First-principles data

An O atom (bonded to 2 In, 1 Ga and 1 Zn; to 1 In, 1 Ga and 1 Zn without the defect; 2.72 Å from the defect) at interstitial H (charge -1; as H on metal; nearest metals Zn at 1.8 Å, In at 1.8 Å, In at 2.6 Å, In at 3.2 Å and Ga at 3.3 Å) in a-InGaZnO4 was studied in HSE06 on r2SCAN geometries (remark: such values missed their lab check; a learned potential made the glass; usually not the lowest form at this charge; includes a lasting rearrangement of the glass; the sign means little, as η is near 1), where its quadrupole coupling C_Q of ¹⁷O equals 2.54 MHz.